Calculated properties

interstitial-type O defect near the boundary of non-crystalline Al2O3 on non-crystalline In3GaZn2O8, 2.6 Å into the amorphous In3GaZn2O8 from interface 2, bonded to 1 O + 1 Zn at charge +1, bonded to 1 Ga + 1 In + 1 Zn at charge -2
functional: DFT-HSE06
remark: one site in one model; the glass itself may hold the carrier; its depth differs with its charge; this method missed its lab check
transition level above valence band of amorphous In3GaZn2O8 (0/-2): 1.36 eV
transition level below conduction band of amorphous In3GaZn2O8 (0/-2): 0.91 eV
transition level above valence band of amorphous Al2O3 (0/-2): 1.85 eV
transition level below conduction band of amorphous Al2O3 (0/-2): 3.59 eV

V_O + N near the interface of a-HfO2 on a-In3GaZn2O8, 6.4 Å into the amorphous In3GaZn2O8 from interface 1
functional: DFT-HSE06
remark: one site in one model; a metastable level; the glass itself may hold the carrier; the defect moves or rebonds away from this site; includes a wider rearrangement of the stack; its depth differs with its charge; this method missed its lab check
transition level above valence band of amorphous In3GaZn2O8 (+4/+3): 1.54 eV